Calculated properties

formula  space group  case  theory  remark  result
Mg4Ag2Cu  R-3m  Al substituting for Mg (11-fold site), 1 in 16  PBEsol  -  density of states within about 0.4 eV of the Fermi level 0.323 states/eV per atom
(100)-oriented YCuS2 surface  Pnma  6.6 Å film  HSE06  -  calculated band gap 3.1 eV
Y5Hf3As8  R-3m  -  TM  -  density of states within about 0.4 eV of the Fermi level 0.311 states/eV per atom
Li2SOH2  Pmn2_1  -  AM05  doubtful: it relaxed to a cell whose proportions differ from the given one's by over 8%  hole mass (harmonic mean over directions) 0.919 m_e; energy of mixing from LiOH and LiSH in the Ama2 structure 21.67 meV/atom